Simulation summary

Formula, System, Theory, Remark, Bader charge on the attacked Mg atom [e], AIM charge on the departing oxygen atom [e], net Bader charge on the reacting molecule's attacking H [e], Bader effective charge of the H atom that undergoes transfer [e]
amorphous-phase MgSiO₃, "reaction Mg-O + H2 → Mg-H + H-O of one molecule with one Mg-O bond, at a 2.03 Å Mg–O bond taken as representative, attacked Mg coordinated to 5 O, leaving O to 1 Si and 2 Mg at angles of 121° and 124° to the bond, FS", r2SCAN+rVV10, a learned potential made the glass; other bonds change too, 1.67, -1.58, -0.74, 0.67